Simulation summary

| formula | symmetry | case | theory | remark | result |
|---|---|---|---|---|---|
| BaCd | Pm-3m | - | r²SCAN-L | - | density of states within about 0.2 eV of the Fermi level 0.780 states/eV per atom; mean Fermi velocity 5.843 10⁵ m/s |
| (101)-oriented tetragonal NbW4Mo5 surface | P4/mmm, No. 123 | 9.3-Å-thick slab | r²SCAN+SOC | - | density of states within about 0.2 eV of the Fermi level 0.777 states/eV per atom |
| NiBiSe | - | slab cut parallel to the (001) plane, with a thickness of about 9 Å | r2SCAN | - | density of states within about 0.2 eV of the Fermi level 0.490 states/eV per atom |
| (100)-oriented orthorhombic V3Cu surface | Cmmm, No. 65 | 9.2-Å-thick slab | HISS | - | density of states within about 0.2 eV of the Fermi level 0.479 states/eV per atom |
| (100)-oriented tetragonal Zr2RuGe2 surface | P4/mbm, No. 127 | 12.9-Å-thick slab | r²SCAN+D3(BJ) | - | density of states within about 0.2 eV of the Fermi level 0.588 states/eV per atom |
| ZrNbO4 | I41md | (110) surface, 4.8 Å film | r2SCAN | - | density of states within about 0.2 eV of the Fermi level 0.215 states/eV per atom |
| cubic WIr3 | Pm-3m, No. 221 | - | HSEsol | - | density of states within about 0.2 eV of the Fermi level 0.515 states/eV per atom; mean Fermi velocity 5.686 10⁵ m/s |
| (10-11)-oriented trigonal BaGa2Ge2 surface | P-3m1, No. 164 | 10.0-Å-thick slab | r2SCAN | - | density of states within about 0.2 eV of the Fermi level 0.101 states/eV per atom |
| monoclinic Ta2ReS5Se | Cm, No. 8 | two-dimensional structure, 1L nanosheet | HSE06+D3(BJ) | - | density of states within about 0.2 eV of the Fermi level 0.321 states/eV per atom |
| InGaAs2 | R-3m | (11-20) surface, 3.9 Å film | r2SCAN | doubtful | density of states within about 0.2 eV of the Fermi level 0.225 states/eV per atom |
| In2Sn | C2/m | (100) surface, 10.0 Å film | MS-B86bl | doubtful | density of states within about 0.2 eV of the Fermi level 0.455 states/eV per atom |
| (101)-oriented tetragonal Pt4Sn surface | I4/m, No. 87 | 10.2-Å-thick slab | HSE06 | - | density of states within about 0.2 eV of the Fermi level 0.567 states/eV per atom |
| MnFe4Co | P3m1 | (11-20) surface, 4.9 Å film | PBEsol | doubtful: the cells may differ in a second way, such as a distortion that only some of them made, so their differences needn't come from the stated change | density of states within about 0.2 eV of the Fermi level 1.102 states/eV per atom; spin polarisation near the Fermi level -25.07 %; largest spin moment on one atom 2.916 μB |
| SrMg2Ag4 | - | slab cut parallel to the (100) plane, film thickness ~11 Å, plane indexed on the ordered lattice, Zn replacing the outermost Ag atoms | HSE06 | - | density of states within about 0.2 eV of the Fermi level 0.314 states/eV per atom |
| (010)-oriented orthorhombic ScTi2N2 surface | Immm, No. 71 | 6.2-Å-thick slab | LDA | - | density of states within about 0.2 eV of the Fermi level 0.643 states/eV per atom |
| TiZnGa | - | slab cut parallel to the (11-20) plane, with a thickness of about 8 Å | r²SCAN-L | - | density of states within about 0.2 eV of the Fermi level 0.660 states/eV per atom |
| (110)-oriented tetragonal TiTaWAl surface | P4mm, No. 99 | 4.6-Å-thick slab | LDA | - | density of states within about 0.2 eV of the Fermi level 1.257 states/eV per atom |
| Mg4Pd2Ag3 | P-3m1 | (10-10) surface, 7.8 Å film | r2SCAN | doubtful | density of states within about 0.2 eV of the Fermi level 0.344 states/eV per atom |
| monoclinic Mo2ReSSe5 | Cm, No. 8 | - | r²SCAN+SOC | - | density of states within about 0.2 eV of the Fermi level 0.525 states/eV per atom |
| (0001)-oriented trigonal Ru2Co surface | P-3m1, No. 164 | 12.6-Å-thick slab | MS-B86bl | - | density of states within about 0.2 eV of the Fermi level 1.470 states/eV per atom; spin polarisation near the Fermi level 2.67 %; largest spin moment on one atom 1.670 μB |
| (100)-oriented tetragonal Ba2Au surface | I4/mcm, No. 140 | 11.8-Å-thick slab | HSEsol | - | density of states within about 0.2 eV of the Fermi level 0.663 states/eV per atom |
| Ti3V | - | slab cut parallel to the (110) plane, with a thickness of about 11 Å | r2SCAN | doubtful: the average over energy may be far from the value at the Fermi level itself, and can even change the other way | density of states within about 0.2 eV of the Fermi level 1.261 states/eV per atom |
| (100)-oriented tetragonal AuAg2In surface | I-4m2, No. 119 | 6.3-Å-thick slab | WC | - | density of states within about 0.2 eV of the Fermi level 0.313 states/eV per atom |
| (11-20)-oriented hexagonal Zr2Se surface | P63/mmc, No. 194 | 3.5-Å-thick slab | r²SCAN+SOC | - | density of states within about 0.2 eV of the Fermi level 0.796 states/eV per atom |
| orthorhombic CoNiSi2 | Pmc21, No. 26 | - | PBEsol | - | density of states within about 0.2 eV of the Fermi level 0.337 states/eV per atom |
| (101)-oriented tetragonal SrRuGa surface | P4/nmm, No. 129 | 15.1-Å-thick slab | PBEsol | - | density of states within about 0.2 eV of the Fermi level 0.607 states/eV per atom |
| (110)-oriented monoclinic Pd5Al6 surface | C2/m, No. 12 | 11.0-Å-thick slab | vdW-DF3-opt1 | - | density of states within about 0.2 eV of the Fermi level 0.458 states/eV per atom |
| La2Pd2Ge | P4/mbm | (101) surface, 10.6 Å film | PBEsol | - | density of states within about 0.2 eV of the Fermi level 0.577 states/eV per atom |
| (100)-oriented tetragonal YAu2Ga2 surface | P4/nmm, No. 129 | 10.6-Å-thick slab | HISS | - | density of states within about 0.2 eV of the Fermi level 0.393 states/eV per atom |
| (010)-oriented orthorhombic ScZrGa4 surface | Imm2, No. 44 | 6.6-Å-thick slab | PBEsol | - | density of states within about 0.2 eV of the Fermi level 0.609 states/eV per atom |
| (110)-oriented orthorhombic SrCaPdGa surface | Amm2, No. 38 | 10.7-Å-thick slab | r2SCAN | - | density of states within about 0.2 eV of the Fermi level 0.643 states/eV per atom |
| Sc2InN | P63/mmc | (10-10) surface, 14.0 Å film | PBEsol | - | density of states within about 0.2 eV of the Fermi level 0.689 states/eV per atom |